Simulation summary

Ni3P in Pnma, orthorhombic was studied in r2SCAN, where its optical reflectivity R at 450 nm equals 41 %, its optical reflectivity R at 550 nm equals 53 %, its optical reflectivity R at 633 nm equals 60 % and its optical reflectivity R at 650 nm equals 61 %.
YFeNi4 in P-6m2 was studied in r2SCAN, where its Y 4d projected DOS at the Fermi level (states/eV per Y atom) equals 0.36, its Fe 3d projected DOS at the Fermi level (states/eV per Fe atom) equals 0.66 and its Ni 3d projected DOS at the Fermi level (states/eV per Ni atom) equals 0.62.
PbInNpBr6 in P-31c, trigonal was studied in r²SCAN+U, where its magnitude of the Np spin magnetic moment with spin-orbit coupling equals 3.65 Bohr magnetons and its net μ_spin (SOC) equals 3.88 μB per formula unit.
PdSbAs in P213 was studied in HSE06, where its calculated E_g^SOC equals 0.00 eV.
Within r²SCAN+rVV10, Tl2InP2S7 in C2/m, monoclinic is found to have a density-of-states mass of conduction electrons of 1.5 mₑ, a CB effective density of states at 300 K of 4.5e+19 cm^-3, an energy of the next conduction band above the lowest one of 0.24 eV, an effective hole mass of 2.5 mₑ, a m_dh* of 4.9 mₑ and a VB effective density of states at 300 K of 2.8e+20 cm^-3.
GdMnGe in Pnma, orthorhombic was studied in r2SCAN, where its modulus of the manganese nuclear quadrupole coupling e²Qq/h equals 14.9 MHz, its highest pure quadrupole resonance frequency of manganese equals 4.12 MHz, its EFG tensor eigenvalue V_zz for Ge equals 5.62 ×10²¹ V/m², its EFG asymmetry (Ge) equals 0.28, its modulus of the germanium nuclear quadrupole coupling e²Qq/h equals 26.6 MHz and its highest pure quadrupole resonance frequency of germanium equals 4.41 MHz.
Within r2SCAN, Ag2Ga2Sn in P4/mbm is found to have a N(E_F) including spin-orbit coupling of 0.35 per eV per atom.
Within r²SCAN+U, CaFe2O(BO3)2 in R32, rhombohedral is found to have an energy separation to the next valence band of the same spin of 0.00 eV.
Sr8Ag2P in C2/m, monoclinic was studied in r²SCAN+rVV10, where its mean Bader charge on strontium atoms equals 0.75 e, its mean Bader charge on silver atoms equals -1.73 e and its mean Bader charge on phosphorus atoms equals -2.16 e.
V6MoGe in Cmmm was studied in r2SCAN, where its heat of formation equals -0.2 eV per atom.
BaGa2GeS6 in P1, triclinic was studied in r²SCAN shifted to the HSE06 gap, where its long-wavelength index of refraction equals 2.31, its high-frequency relative permittivity equals 5.33, its index of refraction at 589 nm equals 2.41, its birefringence Δn at long wavelengths equals 0.050, its birefringence at 589 nm equals 0.060 and its V-number equals 18.
CuIn5 in I4/mcm, tetragonal was studied in r2SCAN, where its plasma frequency equals 6.34 eV, its root-mean-square Fermi velocity equals 10.1 ×10⁵ m/s, its product of resistivity and mean free path equals 13.2 ×10⁻¹⁶ Ω m², its lowest plasma frequency ω_p equals 5.65 eV, its maximum plasma energy ħω_p equals 7.53 eV and its product of resistivity and electron mean free path along the most favourable axis equals 9.64 ×10⁻¹⁶ Ω m².
Within r2SCAN, MgTi4SnC2 in P-6m2 is found to have a bandwidth of hyperbolic dispersion of 0.00 eV and an average interband ε₂ between 800 and 2500 nm of 34.
Within r2SCAN, Sr2HfTiO6 in Fm-3m, cubic is found to have an EFG tensor eigenvalue V_zz for Sr of 0.00 ×10²¹ V/m², an EFG tensor eigenvalue V_zz for Hf of 0.00 ×10²¹ V/m², an EFG tensor eigenvalue V_zz for Ti of 0.00 ×10²¹ V/m², an EFG tensor eigenvalue V_zz for O of 0.111 ×10²¹ V/m², an EFG asymmetry (O) of 0.00 and a modulus of the oxygen nuclear quadrupole coupling e²Qq/h of 0.069 MHz.
Within r2SCAN, RuSb2O6 in P42/mnm, tetragonal is found to have a modulus of the antimony nuclear quadrupole coupling e²Qq/h of 52.4 MHz and a highest pure quadrupole resonance frequency of antimony of 14.1 MHz.
Within r2SCAN, MnPd4Ag in Pmmm, orthorhombic is found to have a N(E_F) of 0.39 per eV per atom.
La8Mg2Ag in C2/m was studied in r2SCAN, where its Im ε_inter at ħω = 3 eV equals 8.1 and its Im ε_inter at ħω = 5 eV equals 3.3.
Within r²SCAN+rVV10, Na2TlIn3I6 in C2/m, monoclinic is found to have a mean atomic volume of 39 Å³ per atom.
SrOsO4 in Pbcm, orthorhombic was studied in r2SCAN, where its average QTAIM atomic volume of Sr equals 15.6 Å³, its average QTAIM atomic volume of Os equals 10.2 Å³ and its average QTAIM atomic volume of O equals 12.3 Å³.
Within r2SCAN, NbPS in Immm, orthorhombic is found to have an EFG tensor eigenvalue V_zz for Nb of -6.45 ×10²¹ V/m², an EFG asymmetry (Nb) of 0.63, a modulus of the niobium nuclear quadrupole coupling e²Qq/h of 49.9 MHz, a highest pure quadrupole resonance frequency of niobium of 8.04 MHz, an EFG tensor eigenvalue V_zz for P of 7.71 ×10²¹ V/m² and an EFG asymmetry (P) of 0.07.
Within r2SCAN, Mn2TaGa in P4/mmm, tetragonal is found to have a small-sphere absorption in water over the 400–700 nm range of 9.6 μm²/μm³ and a small-sphere absorption in water over the 700–1350 nm range of 3.7 μm²/μm³.
Within r²SCAN+rVV10, Cs5PdAs2 in P63/mmc, hexagonal is found to have an average QTAIM atomic volume of Cs of 40.1 Å³, an average QTAIM atomic volume of Pd of 30.9 Å³ and an average QTAIM atomic volume of As of 45.1 Å³.
Within r2SCAN, Mg3NiIr2In3 in P-62m, hexagonal is found to have a number of 5p electrons per indium atom in filled states of 2.6 and a band center ε_5p − E_F of occupied In states of -3.48 eV.
La3AgAl in C2/m, monoclinic was studied in r2SCAN, where its number of 3p electrons per aluminum atom in filled states equals 2.1 and its band center ε_3p − E_F of occupied Al states equals -1.59 eV.